crystal; space group; functional; result
B4PoO8; C2/c, No. 15; r²SCAN; "average Bader volume per B atom 1.1 Å³; average Bader volume per Po atom 15.5 Å³; average Bader volume per O atom 11.6 Å³"
lithium actinium rhodium oxide (LiAc4RhO8); Cmmm, No. 65; r²SCAN; "average Bader volume per Li atom 4.0 Å³; average Bader volume per Rh atom 17.4 Å³; average Bader volume per Ac atom 21.4 Å³; average Bader volume per O atom 14.8 Å³"
cesium sodium silicide (Cs7NaSi8); Pa-3, No. 205; r²SCAN; "average Bader volume per Cs atom 43.2 Å³; average Bader volume per Na atom 10.6 Å³; average Bader volume per Si atom 38.2 Å³"
bismuth oxide (Bi2O3); P21/c, No. 14; r²SCAN; "average Bader volume per Bi atom 20.7 Å³; average Bader volume per O atom 14.3 Å³"